PET-MAD-S 1.6 (machine-learned potential) predicts that LiPbBr3 (space group Pm-3m, No. 221) has a Hill shear modulus of 4.99 GPa, a polycrystalline Young's modulus (Hill) of 13.83 GPa, a c11 of 45.06 GPa, a c12 of 7.56 GPa, a c44 of 1.13 GPa and a νH of 0.385.

PET-OMat-S (machine-learned potential) predicts that VAu2 (space group Immm, No. 71) (remark: not the ground state; doubtful: it relaxed to a cell whose proportions differ from the given one's by over 8%) has a Hill shear modulus of 38.50 GPa, a polycrystalline Young's modulus (Hill) of 104.9 GPa, a νH of 0.362, a polycrystalline longitudinal elastic wave velocity vl of 3.478 km/s, a polycrystalline transverse sound velocity of 1.619 km/s and a Debye temperature ΘD from the average sound velocity of 212.1 K.

PET-OMat-S (machine-learned potential) predicts that MgCo6GaC2 (space group Fm-3m, No. 225) has a Hill shear modulus of 105.8 GPa, a polycrystalline Young's modulus (Hill) of 271.1 GPa, a c11 of 392.2 GPa, a c12 of 113.3 GPa, a c44 of 87.86 GPa and a νH of 0.281.

optB88-vdW gives N (space group P21, No. 4) (at 4 GPa) a Hill shear modulus of 5.80 GPa, a polycrystalline Young's modulus (Hill) of 16.30 GPa and a νH of 0.404.

PET-OMAD-S+D3(BJ) (machine-learned potential) predicts that TlNa4Cl5 (space group Immm, No. 71) has a Hill shear modulus of 13.72 GPa, a polycrystalline Young's modulus (Hill) of 35.40 GPa, a νH of 0.290, a polycrystalline longitudinal elastic wave velocity vl of 3.691 km/s, a polycrystalline transverse sound velocity of 2.007 km/s and a Debye temperature ΘD from the average sound velocity of 234.1 K.

r²SCAN predicts that CuSn2 (space group Fm-3m, No. 225) has a Hill shear modulus of 12.64 GPa, a polycrystalline Young's modulus (Hill) of 35.83 GPa, a c11 of 113.1 GPa, a c12 of 51.40 GPa, a c44 of 6.26 GPa and a νH of 0.417.

SevenNet-l3i5 (machine-learned potential) predicts that BaCuPS4 (space group I-4, No. 82) has a Hill shear modulus of 6.47 GPa, a polycrystalline Young's modulus (Hill) of 18.20 GPa, a c11 of 59.05 GPa, a c12 of 35.14 GPa, a c13 of 29.13 GPa and a c33 of 27.37 GPa.

PET-OMat-S (machine-learned potential) gives TiV2CN2 (space group I4/mmm) a Hill shear modulus of 169.0 GPa, a polycrystalline Young's modulus (Hill) of 421.3 GPa, a max. Γ phonon freq. (computed cell) of 707.2 cm-1, a νH of 0.247, a polycrystalline longitudinal elastic wave velocity vl of 9.389 km/s and a polycrystalline transverse sound velocity of 5.445 km/s.

MACE-MPA-0 (machine-learned potential) predicts that VMoPtNi (space group Pmmm, No. 47) has a Hill shear modulus of 109.1 GPa, a polycrystalline Young's modulus (Hill) of 282.7 GPa, a νH of 0.296, a polycrystalline longitudinal elastic wave velocity vl of 5.568 km/s, a polycrystalline transverse sound velocity of 2.998 km/s and a Debye temperature ΘD from the average sound velocity of 416.4 K.

EAM (force field) predicts that Fe2Pd8Pt (space group C2/m, No. 12) has a Hill shear modulus of 57.79 GPa, a polycrystalline Young's modulus (Hill) of 157.7 GPa, a νH of 0.364, a polycrystalline longitudinal elastic wave velocity vl of 4.682 km/s, a polycrystalline transverse sound velocity of 2.164 km/s and a Debye temperature ΘD from the average sound velocity of 299.9 K.

PET-MAD-S 1.6 (machine-learned potential) gives SnCd4SeTe4 (space group I4/mmm, No. 139) a Hill shear modulus of 24.54 GPa, a polycrystalline Young's modulus (Hill) of 63.29 GPa, a c11 of 85.72 GPa, a c12 of 37.94 GPa, a c13 of 31.26 GPa and a c33 of 79.22 GPa.

PET-OMat-S (machine-learned potential) predicts that Zr4Cu4Si3Ge (space group Pm, No. 6) has a Hill shear modulus of 79.91 GPa, a polycrystalline Young's modulus (Hill) of 201.7 GPa, a νH of 0.262, a polycrystalline longitudinal elastic wave velocity vl of 6.028 km/s, a polycrystalline transverse sound velocity of 3.423 km/s and a Debye temperature ΘD from the average sound velocity of 452.0 K.

Stillinger-Weber (force field) gives Cd2Hg2SSe3 (space group R3m, No. 160) a Hill shear modulus of 26.01 GPa, a polycrystalline Young's modulus (Hill) of 67.32 GPa, a c11 of 92.31 GPa, a c12 of 36.61 GPa, a c13 of 34.13 GPa and a c33 of 95.77 GPa.

r2SCAN+D3(BJ) predicts that Zr2Br5Cl (space group Amm2) has a Hill shear modulus of 8.89 GPa, a polycrystalline Young's modulus (Hill) of 22.09 GPa and a νH of 0.243.

optB88-vdW predicts that CdZn3Se4 (space group I-42m, No. 121) has a Hill shear modulus of 19.41 GPa, a polycrystalline Young's modulus (Hill) of 52.23 GPa, a c11 of 73.40 GPa, a c12 of 50.18 GPa and a c13 of 47.87 GPa.

PET-OMAD-S (machine-learned potential) gives ScZr2NbC4 (space group Imma) a Hill shear modulus of 151.1 GPa, a polycrystalline Young's modulus (Hill) of 367.1 GPa, a max. Γ phonon freq. (computed cell) of 698.4 cm-1, an energy relative to the ordered P2/m structure of 17.26 meV atom⁻¹, a νH of 0.215 and a polycrystalline longitudinal elastic wave velocity vl of 8.103 km/s.